- BaCaTi2O6 (I-42m), on the lattice of SrCaTi2O6: MS2 (remark: doubtful) direction-averaged hole mass m_h (harmonic mean) 1.164 m_0
- rock-salt AgBr: r2SCAN direction-averaged hole mass m_h (harmonic mean) 0.578 m_0, polycrystalline shear modulus in the Voigt-Reuss-Hill approximation 10.12 GPa, aggregate Young's modulus Y (VRH) 28.27 GPa, second-order elastic constant C11 67.26 GPa, second-order elastic constant C12 34.99 GPa; vs experiment: hole mass = 0.79 m_e (single crystal, polaron mass; one of two values from band anisotropy, cyclotron resonance), shear modulus = 9 GPa (rocksalt), Young's modulus = 25.3 GPa, C11 = 56.3 GPa (bromyrite, single crystal, 299 K), C12 = 32.8 GPa (cubic, single crystal, 298 K)
- Pb3STe2 (I4/mmm), -0.8% biaxial strain in the (001) plane: PBE direction-averaged hole mass m_h (harmonic mean) 0.117 m_0, strain energy E_s 1.540 meV per atom, half-trace of the in-plane stress tensor (compression negative) -0.936 GPa
- NbPb2BiO6 (Pmm2, No. 25): r2SCAN (remark: doubtful) direction-averaged hole mass m_h (harmonic mean) 1.475 m_0
- Tl4V2O7 (P-3m1): PBE direction-averaged hole mass m_h (harmonic mean) 0.708 m_0
- Sn5Si7 (Cm, No. 8): PBE (remark: doubtful: the gap is so narrow that the bands may be inverted) direction-averaged hole mass m_h (harmonic mean) 0.123 m_0
- Mg2ZnO3 (C2/m), -2% biaxial strain in the (001) plane: PBEsol (remark: doubtful) direction-averaged hole mass m_h (harmonic mean) 1.447 m_0
- Mg4Pb4S7Se (Cm, No. 8), +1% (100) biaxial strain, out-of-plane dimension fixed: WC direction-averaged hole mass m_h (harmonic mean) 0.425 m_0
- K2Se (Fm-3m, No. 225), lattice fixed to that of K2Te: r2SCAN (remark: doubtful) direction-averaged hole mass m_h (harmonic mean) 3.619 m_0
- Ge2COS (Cc, No. 9): PBEsol direction-averaged hole mass m_h (harmonic mean) 1.602 m_0
- HgBr (I4/mmm, No. 139), shear strain of +3.38% between the [110] and [001] directions: r2SCAN+D3(BJ) (remark: doubtful) direction-averaged hole mass m_h (harmonic mean) 0.825 m_0
- Be3HgS4 (P3m1, No. 156): LDA direction-averaged hole mass m_h (harmonic mean) 0.625 m_0
- BeAl2O4 (Pnma), +1.12% shear strain between [001] and [100]: PBE direction-averaged hole mass m_h (harmonic mean) 1.136 m_0, strain energy E_s 0.454 meV per atom, shear stress 1.550 GPa
- YLuSi2O7 (C2): r2SCAN direction-averaged hole mass m_h (harmonic mean) 2.598 m_0
- BiSb3S6 (R3m, No. 160): PBE+D3(BJ) (remark: doubtful: the gap is so narrow that the bands may be inverted) direction-averaged hole mass m_h (harmonic mean) 0.298 m_0
- SnMg4SiO8 (F-43m, No. 216): PBEsol (remark: doubtful) direction-averaged hole mass m_h (harmonic mean) 3.323 m_0